Cl_O in amorphous In-Ga-Zn-O (In:Ga:Zn = 5:1:3), O site with Zn–O bonds of 1.99 and 2.12 Å and In–O bonds of 2.08 and 2.19 Å before substitution; HISS (remark: a learned potential made the glass; not checked against measurements; one site in one model; may include the glass's own relaxation; includes a lasting rearrangement of the glass); (+/-) charge transition level below the CBM: -0.97 eV
N on O's site in amorphous In-Ga-Zn oxide (In:Ga:Zn = 3:2:1), at an O site originally bonded to Ga at 1.85 Å, Ga at 1.88 Å, In at 2.20 Å; HISS (remark: a learned potential made the glass; not checked against measurements, and a related check on crystals missed; one site in one model); (+/-) charge transition level below the CBM: 1.07 eV; (+/-) charge transition level above the VBM: 2.30 eV
peroxide O-O dimer (self-trapped holes, defect charge +2) in amorphous In-Zn-O (5:1 In:Zn), within a few Å of a VBM O site, initial bond lengths: O–Zn 1.90 Å, O–In 2.09 and 2.22 Å; r²SCAN (remark: a learned potential made the glass; not checked against measurements, and a related check on crystals missed; one site in one model); (2+/0) charge transition level below the CBM: 0.72 eV; (2+/0) charge transition level above the VBM: 0.30 eV
low-density a-InGaZnO4 (5.24 g/cm³) with interstitial O, at a site where it rests at charge 0 as a peroxide ion, with O bonded to Ga at 1.91 Å, Ga at 1.95 Å, and O bonded to In at 2.17 Å; r²SCAN (remark: a learned potential made the glass; not checked against measurements, and a related check on crystals missed; a single hole may be bound too weakly; one site in one model; a lower form of another sort isn't counted); (0/-) charge transition level below the CBM: 0.55 eV; (-/2-) charge transition level below the CBM: 1.13 eV; (0/-) charge transition level above the VBM: 0.91 eV; (-/2-) charge transition level above the VBM: 0.33 eV
interstitial O in amorphous In-Ga-Zn oxide (In:Ga:Zn = 1:3:2), at a site where it rests at charge 0 as a peroxide ion, with O bonded to Ga at 1.87 Å, Zn at 2.05 Å, and O bonded to Zn at 2.07 Å, In at 2.14 Å; DD-PBE0 (remark: a learned potential made the glass; not checked against measurements, and a related check on crystals missed; one site in one model); (0/2-) charge transition level below the CBM: 1.66 eV; (0/2-) charge transition level above the VBM: 2.42 eV
oxygen vacancy in amorphous In–Ga–Zn–O (In:Ga:Zn = 1:2:1), S3 (171-atom structural model); r²SCAN (remark: a learned potential made the glass; not checked against measurements; the RPA puts such levels lower in energy; corrected for the glass's own relaxation); (+2/0) charge transition level below the conduction band minimum, between the most stable site of each charge state: -0.21 eV
interstitial H in amorphous In-Ga-Zn oxide (In:Ga:Zn = 1:1:4), 156-atom sample no. 2; r²SCAN (remark: a learned potential made the glass; not checked against measurements; the RPA puts such levels lower in energy; the trap may ionise in a larger cell); (+1/-1) charge transition level below the conduction band minimum, between the most stable site of each charge state: -0.93 eV
N on O's site in amorphous Ga2O3, at an O site originally bonded to Ga at 1.86 Å, Ga at 1.86 Å, Ga at 1.91 Å; DD-PBE0 (remark: a learned potential made the glass; not checked against measurements, and a related check on crystals missed; a single hole may be bound too weakly; one site in one model); (0/-) charge transition level below the CBM: 2.34 eV; (0/-) charge transition level above the VBM: 2.64 eV
oxygen vacancy in amorphous indium–gallium oxide (In:Ga atomic ratio 1:2), averaged over samples; HSE06 (remark: a learned potential made the glass; not checked against measurements; the RPA puts such levels lower in energy); (+2/0) charge transition level below the conduction band minimum, between the most stable site of each charge state: -0.13 eV
N_O in amorphous In-Ga-Zn-O (In:Ga:Zn = 4:2:3), mean value over the sites; DD-PBE0 (remark: a learned potential made the glass; not checked against measurements, and a related check on crystals missed; a single hole may be bound too weakly); (+/0) charge transition level below the CBM: 1.15 eV; (0/-) charge transition level below the CBM: 1.06 eV; (+/0) charge transition level above the VBM: 1.92 eV; (0/-) charge transition level above the VBM: 2.00 eV
interstitial O in amorphous In-Ga-Zn oxide (In:Ga:Zn = 2:3:1), at a site where it rests at charge 0 as a peroxide ion, with O bonded to In at 2.13 Å, In at 2.19 Å, and O bonded to Ga at 2.00 Å, Zn at 2.01 Å; r²SCAN (remark: a learned potential made the glass; not checked against measurements, and a related check on crystals missed; the RPA puts such levels lower in energy; one site in one model); (0/2-) charge transition level below the CBM: 0.72 eV
O interstitial in amorphous In2O3, site geometry at q = 0: peroxide, O(1)–In 2.15, 2.40 Å, O(2)–In 2.20, 2.23, 2.26 Å; HSE06 (relaxed in HSE06) (remark: a learned potential made the glass; not checked against measurements, and a related check on crystals missed; the RPA puts such levels lower in energy; one site in one model); (0/2-) charge transition level below the CBM: 0.43 eV